Simulation summary

Crystal & System & Method & Remark & Ruthenium 3d5/2 electron binding energy below the Fermi level after calibration against a single experimental peak [eV] & E_B(Ru 3d5/2) − E_B(substrate Ru 3d5/2) [eV] \\
\hline
Ru(0001) slab with an ordered (2×2) overlayer of O adatoms in threefold hcp positions (¼ monolayer) & surface Ru atom (bonded to 9 Ru, and to 2 C of the adsorbate; 1.1 Å below the adsorbate-free surface's top heavy atom) beside intact adsorbed thiophene, coverage 0.99 × 10¹⁴ cm⁻² & RPBE ΔSCF on r²SCAN+rVV10 geometries & its lab check passed, but had no case like this; partly dissociated, with a bond stretched by over 18%; a bond of the surface opens & 279.90 & -0.10 \\